Computed values

According to G0W0 from r2SCAN, GeSc2Te (R-3m) has a hot-electron lifetime at 2 eV (G0W0) of 11.2 fs, a λ_IMFP of electrons at an energy of 2 eV (G0W0) of 2.7 nm, a λ_IMFP of electrons at an energy of 5 eV (G0W0) of 0.8 nm, an inelastic lifetime τ of 2 eV holes in the G0W0 approximation of 6.5 fs and a G0W0 hole inelastic mean free path at 2 eV of 2.2 nm.

According to r2SCAN+U, Cs2Mo4O13 (P6_3) has an incompressibility of 26 GPa.

At the DFT-r2SCAN level, SrGe2O5 (C2/c) shows an atomic volume of 12.0 Å³ per atom.

According to r2SCAN+U, NiO4Pt (I4_1md) has a modulus of elasticity in shear of 80 GPa and an E-modulus of 212 GPa.

At the r2SCAN+U level, the (100) surface of tapiolite-(Mn) (MnO6Ta2) shows a γ_surf of 1.15 J m⁻².

At the r2SCAN, for the best-conducting or the mean polarisation level, HfIn3O6 (R-3) shows a lowest plasmon energy for the most conductive or the average polarisation of 1.64 eV.

At the Meep, on r2SCAN level, tetragonal YC2 (I4/mmm) shows a polarization extinction ratio (PER) of the wire grid at 193 nm of 17.6 dB and a TM transmittance of the wire-grid polarizer at 193 nm of 40 %.

According to DFT-PBEsol, Ni3Sc2V11 (P4/mmm) has a ΔE_f of -0.13 eV per atom.

At the DFT-PBEsol level, CuIrTe2 (P-3m1) shows an incompressibility of 114 GPa.

At the r2SCANh level, AlAs2Cu (P-42_1m) shows a magnetic moment of 0.00 μ_B/atom.

According to r2SCAN+U, Ac2Cu2O5 (Pbam) has an incompressibility of 144 GPa.

At the r2SCAN+rVV10 level, Pb10Hf3Sn7O30 (R3) shows a modulus of elasticity in shear of 28 GPa and an E-modulus of 70 GPa.

According to DD-RSH-CAM with spin-orbit coupling, GeSi5 (I-4m2) has a calculated DD-RSH-CAM minimum direct gap minus fundamental gap of 0.08 eV.

According to AMSET without the carriers' screening of phonons (r2SCAN's bands fitted to HSE06's, with spin-orbit coupling), La2MoO6 (I4_1/acd) has a Fröhlich scattering fraction for electrons in the impurity-free crystal at 900 K of 94 %, an AMSET n-type PF_best/PF_worst at 900 K and the optimal doping for the best axis of 14.8, a (S²σ)_max along the best-performing axis (n-type, T = 900 K, AMSET) of 1.4 μW/(cm K²), an electrical conductivity σ calculated with AMSET for 10¹⁹ cm⁻³ electron doping at 900 K of 0.00 S/cm and an electron mobility at n = 10¹⁹ cm⁻³ and 900 K (AMSET) of 0.0 cm2/V·s.

At the r2SCAN+U, with independent particles level, Mn2O6Rh (P4_2/mnm) (gap: own, wavelength: 365, period: 100, width: 30, height: 150) shows a film refractive index at 365 nm of 2.85 and a film extinction coefficient at 365 nm of 1.35.

At the DFT-r2SCAN level, As5Sn2 (P-1) shows an incompressibility of 37 GPa.